AgMg2F5 in Cmcm
functional: HSE06
calculated energy band gap: 4.28 eV

Zn2SnGeN4 in Pmn21
functional: DD-r2SCANH with spin-orbit coupling
calculated energy band gap: 2.22 eV